Simulation summary

compound & space group & system & method & remark & result \\
\hline
BaPd(PO4)2 & C2/m & Cr on Pd's site, in equilibrium with the phases into which the crystal would decompose & r²SCAN with HSE06 band edges & further charges may be stable & formation energy (charge +2, Fermi level at VBM) -0.81 eV; formation energy (charge +1, Fermi level at VBM) -0.85 eV; formation energy (charge 0, Fermi level at VBM) 0.04 eV \\
triclinic WO$_3$ & P$\bar{1}$, #2 & F atom occupying an O lattice site (FO), most favourable growth environment for this defect, position 2i, (x, y, z) = (0.28, 0.26, 0.73) & r²SCAN with HSE06 band edges & further charges may be stable & formation energy (charge 0, Fermi level at VBM) -0.03 eV \\
tetragonal TiPdO$_4$ & I4$_1$md, #109 & Ti interstitial (Ti$_{i}$), at the chemical potentials of the host's decomposition phases & r²SCAN with HSE06 band edges & further charges may be stable & formation energy (charge +4, Fermi level at VBM) -2.70 eV; formation energy (charge +3, Fermi level at VBM) -1.16 eV; formation energy (charge +2, Fermi level at VBM) 0.19 eV \\
tetragonal ordered BeSn$_{0.5}$Ge$_{0.5}$P$_2$ & I$\bar{4}$, #82 & Mn atom occupying a Sn lattice site (MnSn), defect formation energy minimized over growth conditions & r²SCAN with HSE06 band edges & - & formation energy (charge +1, Fermi level at VBM) 1.46 eV; formation energy (charge 0, Fermi level at VBM) 1.51 eV \\
O3-RhNaO$_2$ & - & Ca atom occupying a Na lattice site (CaNa), defect formation energy minimized over growth conditions & r²SCAN with HSE06 band edges & further charges may be stable & formation energy (charge +1, Fermi level at VBM) -0.82 eV \\
ordered Hf$_{0.5}$Zr$_{0.5}$O$_2$ & Cmmm, #65 & W atom occupying a Zr lattice site (WZr), defect formation energy minimized over growth conditions & r²SCAN with HSE06 band edges & further charges may be stable & formation energy (charge +2, Fermi level at VBM) -5.89 eV; formation energy (charge +1, Fermi level at VBM) -2.67 eV; formation energy (charge 0, Fermi level at VBM) 1.02 eV; formation energy (charge -1, Fermi level at VBM) 5.14 eV \\
YAG (Al$_5$Y$_3$O$_{12}$) & - & Mo atom occupying an Al lattice site (MoAl), 16a site at x = 0, y = 0, z = 0, growth conditions giving the lowest defect formation energy & r²SCAN with HSE06 band edges & further charges may be stable & formation energy (charge 0, Fermi level at VBM) 1.09 eV \\
monoclinic BaPdS$_2$O$_8$ & C2/m, #12 & Cl atom occupying an O lattice site (ClO), most favourable growth environment for this defect, position 4i, (x, y, z) = (0.36, 0, 0.03) & r²SCAN with HSE06 band edges & - & formation energy (charge +1, Fermi level at VBM) 0.44 eV \\
type-II clathrate Ge & - & As on a lattice site (AsGe), 8a site at x = 0.12, y = 0.12, z = 0.12, growth conditions giving the lowest defect formation energy & r²SCAN with HSE06 band edges & further charges may be stable & formation energy (charge +1, Fermi level at VBM) -0.89 eV; formation energy (charge 0, Fermi level at VBM) 0.51 eV \\
ScTaO4 & Pnc2 & interstitial Sc, in the growth that favours it most & r²SCAN with HSE06 band edges & further charges may be stable & formation energy (charge +1, Fermi level at VBM) -0.24 eV \\
orthorhombic La$_3$BO$_3$N$_2$ & Pnma, #62 & C atom occupying a N lattice site (CN), Wyckoff 4c, x = 0.24, y = 0.25, z = 0.3, in the chemical potential limit that most favors the defect & r²SCAN with HSE06 band edges & - & formation energy (charge +2, Fermi level at VBM) -0.08 eV \\
Sr2LaGaO5 & Fmmm & Ga on La's site, in the growth that favours it most & r²SCAN with HSE06 band edges & - & formation energy (charge +1, Fermi level at VBM) 0.70 eV \\